Calculated properties

[r²SCAN+rVV10] I-adsorbed Cu(110) (θ = 8.4 I/nm², initially adsorbate-free surface), reaction 1/2 I2(g) → I(surface), 0.72 nm^2 surface supercell (remark: this method missed its lab check; a rebuilt layer, which a real surface needn't reach): mean energy of reaction for building up this coverage from zero = -1.72 eV, mean energy of reaction for raising the coverage from 5.6 per nm² to this value = -0.63 eV
[rev-vdW-DF2//r²SCAN+rVV10] hydroxylated (111) surface of bixbyite In₂O₃ with 3.4 bridging OH groups per nm², following adsorption of 2.3 HF per nm², reaction HF(g) → HF(surface, split or whole), 1.78 nm^2 surface supercell (remark: not checked against measurements; a rebuilt layer, which a real surface needn't reach): mean energy of reaction for building up this coverage from zero = -1.32 eV, mean energy of reaction for raising the coverage from 1.1 per nm² to this value = -1.28 eV
[r²SCAN+rVV10] N-adsorbed Al(111) (θ = 4.8 N/nm², initially adsorbate-free surface), reaction N(g) → N(surface), 0.83 nm^2 surface supercell (remark: this method missed its lab check; a rebuilt layer, which a real surface needn't reach): mean energy of reaction for building up this coverage from zero = -6.53 eV
[RPBE//r²SCAN+rVV10] initially bare Mo(100), after adsorbing 2.5 S per nm², reaction S(g) → S(surface), 0.79 nm² cell (remark: r2SCAN+rVV10 missed its lab check; r2SCAN+rVV10's magnetism here may be an artefact): mean energy of reaction for building up this coverage from zero = -6.17 eV
[r²SCAN+rVV10] rearranged form of amorphous SiO2 with OH, after replacing 1.4 OH per nm² by F, reaction OH(surface) + 1/2 F2(g) → F(surface) + 1/2 O2(g) + 1/2 H2(g), 1.45 nm² cell (remark: not checked against measurements; one patch of a glass that a learned potential made): mean energy of reaction for building up this coverage from zero = -0.70 eV
[r²SCAN+rVV10] Br-adsorbed Pt(111) (θ = 7.5 Br/nm², initially adsorbate-free surface), reaction Br(g) → Br(surface), 0.80 nm^2 surface supercell (remark: this method missed its lab check; a rebuilt layer, which a real surface needn't reach; r2SCAN+rVV10's magnetism here may be an artefact): mean energy of reaction for building up this coverage from zero = -2.62 eV
[HSE06//r²SCAN+rVV10] restructured bare (0001)-oriented beta-Si₃N₄ surface after exchanging 1.3 × 10¹⁴ N atoms/cm² for 3 Cl apiece, reaction N(surface) + 3 HCl(g) → 3 Cl(surface) + NH3(g), 1.50 nm^2 surface supercell (remark: not checked against measurements; a rebuilt layer, which a real surface needn't reach; its edge-sharing tetrahedra may be unusually reactive): mean energy of reaction for building up this coverage from zero = -6.99 eV, mean energy of reaction for raising the coverage from 0.7 per nm² to this value = -7.74 eV
[RPBE//r²SCAN+rVV10] (1̄11) surface of monoclinic HfO₂, bare at first, then loaded with 5.3 HBr per nm², reaction HBr(g) → HBr(surface, split or whole), 1.31 nm^2 surface supercell (remark: not checked against measurements; a rebuilt layer, which a real surface needn't reach): mean energy of reaction for building up this coverage from zero = -0.74 eV, mean energy of reaction for raising the coverage from 3.1 per nm² to this value = -0.24 eV